Calculated properties

At the TASK level, Y2OS2 in P4/nmm (remark: doubtful) shows a harmonic average of the effective mass of holes over crystal directions of 1.093 m_e.